## bare a-InGaZnO4, surface Zn atom (bonded to 3 O, and to Cl of the adsorbate; 1.6 Å below the adsorbate-free surface's top heavy atom) beside intact adsorbed AlMe2Cl, surface coverage 0.86 nm⁻²
PBEsol ΔSCF on r2SCAN+rVV10 geometries results
remark: its lab check passed, but had no case like this; one small patch, and a learned potential made the glass; its calibration, in a metal, may not carry over; at best metastable, as a reacted form is lower
EB(Zn 2p3/2) (adsorbate-free surface E_vac = 0, calibrated to one experimental line): 1027.36 eV

## hydroxylated wurtzite ZnO(0001), with 5.6 bridging OH per nm², surface Zn atom (bonded to 3 O, and to Cl of the adsorbate; 1.3 Å below the adsorbate-free surface's top heavy atom) beside intact adsorbed MoO2Cl2, coverage 0.92 per nm²
r2SCAN ΔSCF on r2SCAN+rVV10 geometries results
remark: its lab check passed, but had no case like this; the slab has an unscreened polarization field; partly dissociated, with a bond stretched by over 18%; the slab's own field lowers the top's lines by roughly 0.2 eV against the substrate's; its calibration, in a metal, may not carry over; a bond of the surface opens
EB(Zn 2p3/2) (adsorbate-free surface E_vac = 0, calibrated to one experimental line): 1024.44 eV